[r²SCAN+rVV10] tetragonal RbAgCl3 (I4/mmm, tetragonal): formation enthalpy = -1.37 eV/atom
[DFT-r2SCAN] orthorhombic LuThPt2 (Amm2, orthorhombic): formation enthalpy = -1.36 eV/atom
[r²SCAN+rVV10] trigonal Sr3C6Se2Cl2 (P-3m1, trigonal): formation enthalpy = -1.37 eV/atom
[DFT-r2SCAN] orthorhombic NbVP (Pnma, orthorhombic): formation enthalpy = -0.99 eV/atom
[r²SCAN+rVV10] NH4FeF3 (P-4m2): formation enthalpy = -1.46 eV/atom
[DFT-r2SCAN] Cs2NaTlBr6 (Fm-3m): formation enthalpy = -1.46 eV/atom
[r²SCAN+rVV10] trigonal ThHf2O6 (P321, trigonal): formation enthalpy = -3.78 eV/atom
[DFT-r2SCAN] monoclinic NiGaO(AsO4) (C2/c, monoclinic): formation enthalpy = -1.53 eV/atom
[DFT-PBE] orthorhombic cesium molybdate (Cs2MoO4) (Fddd, orthorhombic): formation enthalpy = -2.14 eV/atom [lab value: Cs2MoO4 (rhombic, Pnma): formation enthalpy -1514.6 kJ/mol (298 K)]
[r²SCAN+D4] monoclinic lutetium hydroxide (Lu(OH)3) (Cc, monoclinic): formation enthalpy = -2.09 eV/atom
[DFT-r2SCAN] Rb2MgBeF6 (Fm-3m): formation enthalpy = -3.29 eV/atom
[r²SCAN+U] MgCrP2O7 (P2): formation enthalpy = -2.49 eV/atom
[DFT-PBE] hexagonal bismuth triiodide (BiI3) (P6_322, hexagonal): formation enthalpy = -0.40 eV/atom [lab value: BiI3 (R-3): formation enthalpy -150 kJ/mol (298 K)]
[DFT-r2SCAN] tetragonal CeIr4Al4 (P4/nmm, tetragonal): formation enthalpy = -1.01 eV/atom
[DFT-PBE] ScTa3Rh4 (P4/mmm): formation enthalpy = -0.52 eV/atom
[DFT-r2SCAN] FeONBr3 (Cc): formation enthalpy = -0.33 eV/atom
[DFT-r2SCAN] orthorhombic SrZn2N2 (Pnma, orthorhombic): formation enthalpy = -0.39 eV/atom
[r²SCAN+rVV10] rhombohedral molybdenum disulfide (MoS2) (R-3m, rhombohedral): formation enthalpy = -0.98 eV/atom [lab value: MoS2 (P63/mmc): formation enthalpy -64.96 kcal/mol]
[DFT-r2SCAN] cubic RbCoCrF6 (F-43m, cubic): formation enthalpy = -2.81 eV/atom
[r²SCAN+U] rhombohedral MgV3O4 (R3m, rhombohedral): formation enthalpy = -2.33 eV/atom
[r²SCANh] Ra2HgWO6 (Fm-3m): formation enthalpy = -2.33 eV/atom
[r²SCAN+U] Ag2Cr3O10 (P1): formation enthalpy = -1.34 eV/atom
[DFT-r2SCAN] trigonal KNaZn2P2 (P-3m1, trigonal): formation enthalpy = -0.57 eV/atom
[DFT-PBE] Sc2MnCo3 (R-3m): formation enthalpy = -0.32 eV/atom
[HSEsol] orthorhombic Cs2PbO3 (Cmcm, orthorhombic): formation enthalpy = -1.22 eV/atom
[r²SCAN+rVV10] tetragonal Cs2SnSiI6 (I4/m, tetragonal): formation enthalpy = -0.92 eV/atom
[r²SCAN+U] Li2RaCoO4 (I-42m): formation enthalpy = -1.86 eV/atom
[r²SCAN+rVV10] RbHf2S4 (P21/m), no spin: formation enthalpy = -1.83 eV/atom
[r²SCAN+rVV10] orthorhombic BaZnSiS4 (Ama2, orthorhombic): formation enthalpy = -1.40 eV/atom
[DFT-r2SCAN] rhombohedral Mg4Mn3Ni6Sb7 (R3, rhombohedral): formation enthalpy = -0.40 eV/atom
[DFT-r2SCAN] tetragonal YIr2P2 (P4/nmm, tetragonal): formation enthalpy = -1.10 eV/atom
[DFT-r2SCAN] tetragonal PmZnSbO (P4/nmm, tetragonal): formation enthalpy = -1.87 eV/atom